At the GFN1-xTB (tight binding) level, rhombohedral ordered Al0.5Ga1.5O3 in R3, #146 ((0001) in-plane biaxial strain of +2%) shows a strain energy per atom of 7.507 meV per atom and a ⟨σ∥⟩ (tension positive) of 5.668 GPa. According to SG4, trigonal Pb5SnSe6 in P-3m1, #164 (uniaxial strain ∥ [0001]: +2%) has a strain energy per atom of 1.579 meV per atom and a uniaxial stress (tension positive) of 0.935 GPa. According to GGA-PBEsol, rhombohedral KNaBeGeCl6 in R3, #146 (+2% equibiaxial strain in (0001), other strain components zero) has a strain energy per atom of 0.859 meV per atom and a ⟨σ∥⟩ (tension positive) of 0.629 GPa. At the GFN1-xTB (tight binding) level, cubic ordered Si0.5Sn0.5 in F-43m, #216 ((111) in-plane biaxial strain of -0.75%) shows a strain energy per atom of 1.026 meV per atom and a ⟨σ∥⟩ (tension positive) of -0.791 GPa. According to rVV10, monoclinic C4H6 in C2/m, #12 ((001) in-plane biaxial strain of -2.25%) has a strain energy per atom of 0.552 meV per atom and a ⟨σ∥⟩ (tension positive) of -0.441 GPa. According to PET-OMat-S (machine-learned potential), hexagonal Fe3Sn in P63/mmc, #194 (+1% equibiaxial strain in (10-10), other strain components zero) has a strain energy per atom of 2.229 meV per atom and a ⟨σ∥⟩ (tension positive) of 2.463 GPa. At the MACE-MPA-0 (machine-learned potential) level, monoclinic Cu2HfSSe2 in C2/m, #12 (uniaxial strain ∥ [010]: +1.2%) shows a strain energy per atom of 0.756 meV per atom and a uniaxial stress (tension positive) of 0.975 GPa. According to SevenNet-l3i5 (machine-learned potential), K2NiF4-type Ba2ZrO4 (+4.5% shear, axes [001] and [100]) has a strain energy per atom of 5.241 meV per atom and a shearing stress of 2.106 GPa.